DFT results

Q: What does PBE give for a (0001)-cut slab of IrRu (about 9 Å thick ({0001} on the underlying hexagonal axes), with Co for the outermost Ir)?
A: The theoretical electronic band gap is 0.00 eV.

Q: What does HSEsol give for the (11-20) surface plane of SnZnAs2 (P3m1, #156) (6.3 Å film)?
A: The theoretical electronic band gap is 0.50 eV.
Experiment gives bulk SnZnAs2 (I-42d) a band gap of 0.73 eV.

Q: What does HSE06@PBE give for the (001) surface of SiGe (Pmma) (11.2 Å film, hydrogen-capped)?
A: The theoretical electronic band gap is 1.78 eV.
When Si0.5Ge0.5 (alloy, amorphous) is measured, the optical gap is 1.43 eV (film, hydrogenated a-Si,Ge:H, about 50 at.% Ge, magnetron sputtered, Tauc plot).

Task: estimate the PBE result for pyrochlore Sn2Bi2O7 (Fd-3m, #227).
Answer: theoretical electronic band gap 2.73 eV
Experimentally, Sn2Bi2O7 (phase not stated) has an optical gap of 2.75 eV (Tauc plot, hydrothermal powder, UV-vis diffuse reflectance).